* In2SnBi(110) slab in P4mm: r²SCAN+rVV10 specific surface energy 0.4 J/m2
* Sc2PN in P63/mmc, (20-21) surface: DFT (r2SCAN) specific surface energy 1.3 J/m2